DFT results

Calculations on the etch step (*O)2SiF2 + H2O(g) → (*O)SiF2(OH) + *OH (H2O breaking the Si-O back bond; once the site has reacted with 1 HF) on a-SiO2 surface at a coverage of 4.1 F nm⁻² (cleavage of the 1.60 Å bond of the Si initially coordinated by F at 1.56 and 1.57 Å and O at 1.60 and 1.60 Å, cell area 1.45 nm²) with HSE06-D3(BJ)//r2SCAN+rVV10 (remark: not checked against measurements; one patch of a glass that a learned potential made; one site of one small amorphous model; the surface is metastable, as it has a lower form) yield an adsorption energy ΔE_ads of the unreacted species (more negative = more strongly bound) of -0.41 eV, a relative energy of the product (separated reactants = 0) of -0.37 eV and a ΔE_r for the best of the sites examined (separated reactants to product) of -0.43 eV.
Calculations on the etch step (*Ge)2(*GeBr)GeBr + Br(g) → Ge-Br-Ge, with the radical bridging the two atoms whose bond has parted (Br• breaking the Ge-Ge dimer bond) on Ge(100)-(2×1) surface with every surface dimer terminated by one Br per atom (cell area 1.28 nm²) with rev-vdW-DF2//r2SCAN+rVV10 (remark: not checked against measurements; its electronic state is in doubt; without the halogen atom's spin-orbit coupling) yield an adsorption energy E_ads prior to reaction, with negative values for exothermic adsorption of -0.49 eV.
Calculations on the reaction O-H* + SiCl4 → O-SiCl3* + HCl (first ligand exchange) on chlorinated α-Al2O3(0001), with 5.1 terminal Cl and 5.1 bridging OH per nm² (1.37 nm² cell) with r2SCAN+rVV10 (remark: not checked against measurements) yield a binding energy of the reactant to the surface (negative if bound) of -0.24 eV, an energy of reaction ΔE_r (reactants and products both separated) of 1.91 eV, a net energy change from isolated reactants to isolated products at the most favorable site examined of 1.81 eV, a pre-desorption reaction energy E_rxn (vs. separated reactants) of 1.74 eV and a ΔE for desorption of the volatile product of 0.16 eV.
Calculations on the etch step (*Si)2SiBr2 + Br2(g) → (*Si)SiBr3 + *SiBr (Br2 breaking the Si-Si back bond; once the site has reacted with 1 Br2) on Si(100)-(2×1) surface with every surface dimer terminated by one Br per atom (cell area 1.18 nm²) with rev-vdW-DF2//r2SCAN+rVV10 (remark: not checked against measurements; includes the strain of a crowded layer; one ligand starts as a bridge to another atom) yield an adsorption energy E_ads prior to reaction, with negative values for exothermic adsorption of -0.30 eV.